First-principles data

According to r2SCAN meta-GGA, F interstitial at the Lomer dislocation in cubic germanium (Fd-3m, No. 227) (Burgers vector 1/2⟨110⟩, line along ⟨110⟩, glide plane (001), core structure: 5/7 ring, one defect per 16.1 Å of line) (remark: the crystal between the cell's cores is strongly sheared) has a shortest interatomic distance from F in the bulk crystal (charge state +1) of 1.90 Å and a Löwdin partial charge of F in the bulk for the +1 charge state of -0.44 e.